Computed values

* (101) surface of α-cristobalite SiO2 with 4.9 Q³ silanols/nm², band of the O-H stretch of weakly hydrogen-bonded OH bonded to Si (the higher in wavenumber of 2 such; 2 modes per cell) at the reacting site before the step O-SiMe3* + BCl3 → O-BCl2* + SiMe3Cl (earlier: SiMe3(NMe2) binds at O-H and loses NMe2 as HNMe2), 1.6 nm² cell: rev-vdW-DF2 (remark: not checked against measurements) IR band intensity per simulation cell (electric field along the surface normal) 1.0 km/mol